Calculations on the reaction HfI4 → HfI3* + I* at a full inhibitor layer of butanethiol (bound by BuSH → C4H9S* + ½ H2; 6.1 per nm²), less one molecule per cell, on clean (110) surface of tungsten (1.48 nm² supercell) with rev-vdW-DF2//r2SCAN+rVV10 (remark: not checked against measurements; the inhibitors move aside, over an unknown barrier; the reference layer relaxed to a lower form; the top may be a constrained point on the way into the layer) yield a transition-state energy (relative to the separated reactants) of 1.70 eV and a shift of the transition-state energy by the inhibitor (inhibited less uninhibited surface, each at its best site) of 6.40 eV. With optB88-vdW//r2SCAN+rVV10, we obtain for the reaction Ta(NtBu)(NMe2)3 → Ta(NtBu)(NMe2)2* + NMe2* (Ta(NtBu)(NMe2)3 = (tert-butylimido)tris(dimethylamido)tantalum) at a full inhibitor layer of aniline (bound by aniline → C6H6N* + ½ H2; 5.4 per nm²), less one molecule per cell, on clean (111) surface of copper (1.48 nm² supercell) (remark: not checked against measurements; a surface atom is drawn up, over an unknown barrier; from a constrained structure, not a true saddle; the inhibitors move aside, over an unknown barrier) a transition-state energy (relative to the separated reactants) of 2.00 eV, an activation barrier (from the adsorbed state) of 2.92 eV and a shift of the transition-state energy by the inhibitor (inhibited less uninhibited surface, each at its best site) of 2.96 eV. Calculations on the reaction O-[C3H7Cl2Si]* + HfCl4 → O-HfCl3* + [C3H7Cl2Si]Cl* at a full inhibitor layer of trichloro(propyl)silane (bound by Si(nPr)Cl3 + H* → SiC3H7Cl2* + HCl; 2.5 per nm²), less one molecule per cell, on amorphous HfO2 with 6.7 OH/nm² (1.19 nm² supercell) with rev-vdW-DF2//r2SCAN+rVV10 (remark: not checked against measurements; an unconfirmed saddle; one patch of a glass that a learned potential made) yield a transition-state energy (relative to the separated reactants) of -0.22 eV and an activation barrier (from the adsorbed state) of 1.27 eV. With rev-vdW-DF2//r2SCAN+rVV10, we obtain for the reaction Cu(hfac)2 → C10HCuF12O4* + H* (by C-H scission; Cu(hfac)2 = bis(hexafluoroacetylacetonato)copper) on clean (0001) surface of ruthenium (1.57 nm² supercell) (remark: r2SCAN+rVV10 missed its lab check on barriers) a transition-state energy (relative to the separated reactants) of -3.24 eV.